compound	space group	system	functional	result	experimental value
Pt$_2$Pd	#164	-	EAM (force field)	lowest optical phonon frequency at Γ (imaginary shown as negative) 65.49 1/cm	-
Mg$_2$GeCuO$_4$	#160	-	SevenNet-l3i5 (machine-learned potential)	lowest optical phonon frequency at Γ (imaginary shown as negative) -74.70 1/cm	-
tetragonal ZrO$_2$	-	at 5 GPa	PBEsol	lowest optical phonon frequency at Γ (imaginary shown as negative) 142.7 1/cm	-
YAlO3	R32	-1.2% uniaxial strain along [1-100]	r2SCAN	lowest optical phonon frequency at Γ (imaginary shown as negative) 125.4 1/cm	-
Cd$_4$Zn$_4$S$_3$Te$_5$	#156	-	MACE-MPA-0 (machine-learned potential)	lowest optical phonon frequency at Γ (imaginary shown as negative) 16.62 1/cm	-
MgAgP	#62	+1.5% biaxial strain in the (001) plane	PBE	lowest optical phonon frequency at Γ (imaginary shown as negative) -27.97 1/cm	-
BiSbSeTe2	-	sheet, +3.2% uniaxial strain in its plane, at right angles to a shortest lattice vector	PBE	lowest optical phonon frequency at Γ (imaginary shown as negative) 36.98 1/cm	-
HfPtS2Se2	Pm	-	SevenNet-0+D3(BJ) (machine-learned potential)	lowest optical phonon frequency at Γ (imaginary shown as negative) 39.67 1/cm	-
BaCaTi2O6	I-42m	-	PBE+U	lowest optical phonon frequency at Γ (imaginary shown as negative) -61.91 1/cm	-
In$_3$Cu$_5$O$_4$	#12	-	MACE-MPA-0 (machine-learned potential)	lowest optical phonon frequency at Γ (imaginary shown as negative) -55.05 1/cm	-
zinc-blende AlP	F-43m	+1.5% uniaxial strain along [001], other dimensions held	LDA	lowest optical phonon frequency at Γ (imaginary shown as negative) 430.9 1/cm; direction-averaged optical dielectric constant 8.350; directionally averaged long-wavelength refractive index 2.890; Δn (n$_e$ − n$_o$) 0.014	unstrained AlP (zinc-blende, F-43m): electronic permittivity 7.5; unstrained AlP (zincblende, F-43m): refractive index 3 (at 500 nm)
cubic NiAs$_2$	-	-	PBE	lowest optical phonon frequency at Γ (imaginary shown as negative) 98.24 1/cm	-